Computed values

BaZrO3 in the perovskite structure with 1 La and 1 N substituting for Ba and O, respectively, per 8 f.u., most stable configuration found, fully relaxed cell, C2 symmetry; r2SCAN+rVV10 (remark: not checked against measurements); share of N in the valence band edge: 0.46; share of O in the valence band edge: 0.40; share of Zr in the valence band edge: 0.12; share of Zr in the conduction band edge: 0.86; share of O in the conduction band edge: 0.06; share of Ba in the conduction band edge: 0.05